{"formula": "AgCuMg2As2", "sg": "No. 6", "xc": "DFT (r2SCAN)", "g(EF) [per eV per atom]": 0.029}
{"formula": "Mo2Tm2C3", "sg": "No. 12", "xc": "DFT (r2SCAN)", "g(EF) [per eV per atom]": 0.33}